DFT results

Experiment gives PbSe (Fm-3m) a density of 8.27 g/cm³ (rock-salt) and a cohesive energy of 2.71 eV per atom (heats of formation).
Task: estimate the r2SCAN+rVV10 result for B1 lead selenide.
Answer: theoretical density 8.21 g/cm³, energy above the lowest-energy combination of other phases -358 meV per atom and crystal binding energy relative to isolated atoms 3.57 eV per atom